Computed values

ZrPt2S2Se4 (space group P3m1) by rev-vdW-DF2 => atomic volume 21.4 Å³/atom
Cs2PdNiH6 (space group P-3m1) by PBEsol => atomic volume 16.3 Å³/atom
ZrRu2N (space group P4/nmm) by HSE06 (remark: doubtful) => atomic volume 13.0 Å³/atom
C14N2H6SeO (space group P1) by r2SCAN+D3(BJ) => atomic volume 10.4 Å³/atom